First-principles data

HSE06 on r²SCAN geometries gives a Ga atom (neighbours O at 1.82, 1.84, 1.84 and 1.95 Å; nearest metal Ga at 2.89 Å; 3.9 Å from the defect) at an O vacancy (charge +1; the missing O was bonded to 2 Ga and 1 Zn; nearest metals Ga at 1.8 Å, Zn at 2.0 Å, Ga at 2.7 Å, Ga at 3.5 Å and Ga at 3.6 Å) in a-Ga-Zn-O (cation ratio Ga:Zn = 1:1) (remark: not checked against measurements; a learned potential made the glass; this method's Ga and In couplings were 30 to 70% too small in two measured radicals; the isotropic part lacks core polarization; this form is never the stable one in HSE06) an isotropic ⁶⁹Ga hyperfine interaction A_iso of 18.2 MHz, a smallest-magnitude ⁶⁹Ga A-tensor principal value of 17.5 MHz, a ⁶⁹Ga hyperfine coupling Ayy (intermediate-magnitude principal value) of 18.3 MHz and a largest-magnitude principal component of the gallium-69 hyperfine interaction of 18.8 MHz.
r2SCAN gives a Ga atom (neighbours O at 1.78, 1.89, 2.00 and 2.02 Å; nearest metal Ga at 2.83 Å; 1.67 Å from the defect) at an O vacancy (charge +1; the missing O was bonded to 1 In and 2 Ga; nearest metals Ga at 1.5 Å, Ga at 1.7 Å, In at 2.4 Å, In at 3.4 Å and In at 3.7 Å) in amorphous InGaZnO4 (cooled at 270 K/ps) (remark: not checked against measurements; a learned potential made the glass; this method's Ga and In couplings were 30 to 70% too small in two measured radicals; the isotropic part lacks core polarization; this form is never the stable one in HSE06) an isotropic ⁶⁹Ga hyperfine interaction A_iso of 728 MHz, a smallest-magnitude ⁶⁹Ga A-tensor principal value of 689 MHz, a ⁶⁹Ga hyperfine coupling Ayy (intermediate-magnitude principal value) of 691 MHz and a largest-magnitude principal component of the gallium-69 hyperfine interaction of 804 MHz.